Simulation summary

hexagonal ditantalum nitride in #162, (21-31) face by r2SCAN => γ_surf 2.82 J/m^2
orthorhombic zinc silicon nitride, (210) face by r2SCAN => γ_surf 2.23 J/m^2